Calculated properties

SCAN+rVV10 predicts that Ru2Rh4In5Ga (space group I4mm, tetragonal) (+3% uniaxial strain along [110]) has a density of states within about 0.4 eV of the Fermi level of 0.394 states/eV per atom. HSE06+D3(BJ) gives Al2HfN2 (space group R-3m) a bulk modulus of 203 GPa.